Calculated properties

With r²SCAN+U, we obtain for nickel iron gallium oxide (NiFeGaO₄) (#74) (T/K = 300) a third- to second-order force ratio F3/F2 in percent at classical thermal displacements of 16, a four-phonon percentage of the total scattering rate of heat-carrying phonons of 3 and a percentage of κ_lat carried by phonon coherences of 2.
Calculations on BaSrMgAsP (Cmc21) (at 300 K) with r²SCAN+rVV10 yield a third- to second-order force ratio F3/F2 in percent at classical thermal displacements of 18, a four-phonon percentage of the total scattering rate of heat-carrying phonons of 4 and a percentage of κ_lat carried by phonon coherences of 3.
Calculations on LaSeF (P-6m2) (at 600 K) with DFT (r2SCAN) yield a third- to second-order force ratio F3/F2 in percent at classical thermal displacements of 21, a four-phonon percentage of the total scattering rate of heat-carrying phonons of 19 and a percentage of κ_lat carried by phonon coherences of 3.
With r²SCAN+rVV10, we obtain for ordered W₀.₂₅Mo₀.₇₅Te₀.₅Se₁.₅ (#187) (T/K = 600) a third- to second-order force ratio F3/F2 in percent at classical thermal displacements of 18, a four-phonon percentage of the total scattering rate of heat-carrying phonons of 4 and a percentage of κ_lat carried by phonon coherences of 0.00.
Calculations on BaMoSbO6 (P312) (at 300 K) with r²SCAN+U yield a third- to second-order force ratio F3/F2 in percent at classical thermal displacements of 15, a four-phonon percentage of the total scattering rate of heat-carrying phonons of 7 and a percentage of κ_lat carried by phonon coherences of 8.
With r²SCAN+rVV10, we obtain for Al₂Mg₂Te₂Se₃ (#164) (T/K = 600) a third- to second-order force ratio F3/F2 in percent at classical thermal displacements of 28, a four-phonon percentage of the total scattering rate of heat-carrying phonons of 17 and a percentage of κ_lat carried by phonon coherences of 11.
Calculations on TiCu2 (Cmcm) (at 600 K) with DFT (r2SCAN) yield a third- to second-order force ratio F3/F2 in percent at classical thermal displacements of 22, a four-phonon percentage of the total scattering rate of heat-carrying phonons of 18 and a percentage of κ_lat carried by phonon coherences of 8.
With r²SCAN+rVV10, we obtain for rubidium scandium telluride (RbSc₅Te₈) (#12) (T/K = 300) a third- to second-order force ratio F3/F2 in percent at classical thermal displacements of 20, a four-phonon percentage of the total scattering rate of heat-carrying phonons of 19 and a percentage of κ_lat carried by phonon coherences of 13.
Calculations on vanadium sulfide (VS₃) (#11) (T/K = 300) with r²SCAN+rVV10 yield a third- to second-order force ratio F3/F2 in percent at classical thermal displacements of 17, a four-phonon percentage of the total scattering rate of heat-carrying phonons of 13 and a percentage of κ_lat carried by phonon coherences of 2.
Calculations on strontium gallium oxide (SrGa₂O₄) (#14) (T/K = 300) with DFT (r2SCAN) yield a third- to second-order force ratio F3/F2 in percent at classical thermal displacements of 17, a four-phonon percentage of the total scattering rate of heat-carrying phonons of 18 and a percentage of κ_lat carried by phonon coherences of 35.
Calculations on RuSeS (P213) (at 300 K) with DFT (r2SCAN) yield a third- to second-order force ratio F3/F2 in percent at classical thermal displacements of 10, a four-phonon percentage of the total scattering rate of heat-carrying phonons of 1 and a percentage of κ_lat carried by phonon coherences of 1.
Calculations on ordered Cd₀.₂₅Zn₀.₇₅Se (#38) (T/K = 300) with r²SCAN+rVV10 yield a third- to second-order force ratio F3/F2 in percent at classical thermal displacements of 22, a four-phonon percentage of the total scattering rate of heat-carrying phonons of 19 and a percentage of κ_lat carried by phonon coherences of 2.